When ordered CdSe0.5Te0.5 (P3m1) ((0001) plane strained biaxially by -1.5%) is calculated with PBEsol, the strain normal to the (0001) plane is 1.268 %.
When Ge2SbAuTe5 (P3m1) (-1% biaxial strain in the (0001) plane) is calculated with PBE, the strain normal to the (0001) plane is 1.400 %.
We ran PBE on ordered Hf0.5Zr0.5N (P-6m2) ((0001) plane strained biaxially by +0.8%) and found that its strain normal to the (0001) plane is -0.342 %.
We ran PBEsol on CaCu5-type SrCu5 ((0001) plane strained biaxially by -3%) and found that its strain normal to the (0001) plane is 3.058 %.
When ordered WS1.5Se0.5 (P-3m1) ((0001) plane strained biaxially by +2.4%) is calculated with PBE+D3(BJ), the strain normal to the (0001) plane is -0.782 %.
We ran PBE on 4H-SiC (P63mc) (+0.8% biaxial strain in the (0001) plane) and found that its strain normal to the (0001) plane is -0.148 %.
When the Ta-Zn compound TaZn2 (P63/mmc) ((0001) plane strained biaxially by -1%) is calculated with PBE, the strain normal to the (0001) plane is 0.694 %.
We ran PBE on BiTe (bismuth monotelluride) (R-3m) ((0001) plane strained biaxially by -0.5%) and found that its strain normal to the (0001) plane is 0.816 %.
When magnesium cadmium zinc oxide (Mg2CdZn3O6) (P3m1) ((0001) plane strained biaxially by +1%) is calculated with PBE, the strain normal to the (0001) plane is -0.981 %.
When Sn2Si3C4Ge (P3m1) (-0.75% biaxial strain in the (0001) plane) is calculated with rev-vdW-DF2, the strain normal to the (0001) plane is 0.100 %.
When silver lithium fluoride (Ag5LiF6) (P-3m1) ((0001) plane strained biaxially by -3%) is calculated with PBE, the strain normal to the (0001) plane is 2.502 %.
We ran PBEsol on ordered AlAs0.5Sb0.5 (P3m1) ((0001) plane strained biaxially by -2%) and found that its strain normal to the (0001) plane is 1.014 %.
When ScVSe2Te2 (P-6m2) (+1% biaxial strain in the (0001) plane) is calculated with PBE+D3(BJ), the strain normal to the (0001) plane is -0.402 %.
When TiCo6Ge3Si3 (P3m1) (-2% biaxial strain in the (0001) plane) is calculated with PBE, the strain normal to the (0001) plane is 1.126 %.
We ran PBE+D3(BJ) on CdI2-type hafnium(IV) sulfide ((0001) plane strained biaxially by -3.6%) and found that its strain normal to the (0001) plane is 1.190 %.
When ordered Ta0.5Nb0.5Co3 (P-6m2) ((0001) plane strained biaxially by +2.4%) is calculated with PBEsol, the strain normal to the (0001) plane is -1.462 %.
When ordered ZrGe0.75Sn0.25 (P3m1) ((0001) plane strained biaxially by +1.2%) is calculated with PBEsol, the strain normal to the (0001) plane is -1.064 %.
When Bi1 Na6 P1 (P-6m2) ((0001) plane strained biaxially by +2.25%) is calculated with PBEsol, the strain normal to the (0001) plane is -0.400 %.
When indium gallium aluminum arsenide (In3Ga3Al2As8) (P3m1) ((0001) plane strained biaxially by -2.4%) is calculated with PBE, the strain normal to the (0001) plane is 1.121 %.
When titanium tin sulfide (TiSnS4) (P-3m1) ((0001) plane strained biaxially by -1.6%) is calculated with PBE+D3(BJ), the strain normal to the (0001) plane is 0.987 %.
When indium gallium phosphide (In2GaP3) (P3m1) ((0001) plane strained biaxially by +2%) is calculated with PBE, the strain normal to the (0001) plane is -1.020 %.
We ran PBE on Ru5Co (P-3m1) (-1.5% biaxial strain in the (0001) plane) and found that its strain normal to the (0001) plane is 0.813 %.
When Ni2Ge (dinickel germanide) (P63/mmc) ((0001) plane strained biaxially by +1%) is calculated with PBE, the strain normal to the (0001) plane is -0.664 %.
We ran PBE+D3(BJ) on niobium tungsten sulfide (NbWS4) (P-6m2) ((0001) plane strained biaxially by +1%) and found that its strain normal to the (0001) plane is -0.200 %.
We ran PBEsol on Ag1 As1 Cl1 Ni1 (R3m) ((0001) plane strained biaxially by +0.75%) and found that its strain normal to the (0001) plane is -0.546 %.
We ran PBE on thallium manganese cobalt bromide (Tl2MnCoBr6) (P-3m1) ((0001) plane strained biaxially by +0.75%) and found that its strain normal to the (0001) plane is -0.019 %.
When As1 I1 Mg2 (R3m) ((0001) plane strained biaxially by -1.5%) is calculated with PBEsol, the strain normal to the (0001) plane is 1.052 %.
When NbMoS4 (P-6m2) (+3% biaxial strain in the (0001) plane) is calculated with PBE+D3(BJ), the strain normal to the (0001) plane is -0.712 %.
When WC-type MoN (P-6m2) (+1.6% biaxial strain in the (0001) plane) is calculated with r2SCAN, the strain normal to the (0001) plane is -0.971 %.
When TaNb2CN2 (P-6m2) (+3% biaxial strain in the (0001) plane) is calculated with PBEsol, the strain normal to the (0001) plane is -0.884 %.
We ran r²SCAN+D3(BJ) on tantalum tungsten molybdenum sulfide (TaWMoS6) (P3m1) ((0001) plane strained biaxially by -1.5%) and found that its strain normal to the (0001) plane is 0.645 %.
When wurtzite InAs (P63mc) (+1% biaxial strain in the (0001) plane) is calculated with PBEsol, the strain normal to the (0001) plane is -0.546 %.